Calculated properties

When Zr4B33 in P-3m1 (no spin) is calculated with DFT-r2SCAN, the formation enthalpy is -0.3 eV per atom.